Calculated properties

Within r2SCAN meta-GGA, a Zn atom (bonded to 4 O at 1.84 to 2.03 Å) in low-density amorphous InGaZnO₄ (5.53 g/cm³) (defect-free, quenched sample 7) (remark: such values missed their lab check; a learned potential made the glass) is found to have a C_Q (e²qQ/h) of ⁶⁷Zn of -30.4 MHz and a η (EFG) of 0.82.